Calculated properties

We ran r2SCAN+rVV10 on tetragonal AuFr5O2Te in #123 and found that its mean Bader effective charge QB of Fr is 0.77 e, its mean Bader effective charge QB of Au is 0.06 e, its mean Bader effective charge QB of O is -1.25 e and its mean Bader effective charge QB of Te is -1.42 e.

When monoclinic yttrium palladium germanide Y2PdGe2 in #12 is calculated with DFT (r2SCAN), the mean Bader effective charge QB of Y is 1.62 e, the mean Bader effective charge QB of Pd is -1.01 e and the mean Bader effective charge QB of Ge is -1.12 e.

When tetragonal EuFe4Al8 intermetallic in #139 is calculated with DFT (r2SCAN), the mean Bader effective charge QB of Eu is 1.16 e, the mean Bader effective charge QB of Fe is -1.65 e and the mean Bader effective charge QB of Al is 0.68 e.

We ran DFT (r2SCAN) on trigonal PbB2O3F2 in #157 and found that its mean Bader effective charge QB of Pb is 1.57 e, its mean Bader effective charge QB of B is 2.46 e, its mean Bader effective charge QB of O is -1.59 e and its mean Bader effective charge QB of F is -0.86 e.